orthorhombic Sr3GeSe4 (Pmn21), neutral vacancy on the Ge sublattice, 32-atom supercell, elemental reference states by TM (remark: doubtful: it includes the strain energy of another functional's geometry) => defect formation energy 1.26 eV
tetragonal CsO4Br (I41/amd), neutral vacancy on the O sublattice, 24-atom supercell, elemental reference states by HSE06 hybrid DFT => defect formation energy -0.58 eV
Ti3Pt3GeSi2 (Imm2), neutral Ge vacancy, 36-atom cell, from the pure elements by HSE06 hybrid DFT (remark: doubtful: it includes the strain energy of another functional's geometry) => defect formation energy 4.53 eV
MgZn5S4Se2 (P3m1), neutral Zn vacancy (site 5 of 5), 36-atom cell, from the pure elements by MACE-MPA-0 (machine-learned potential) => defect formation energy 3.59 eV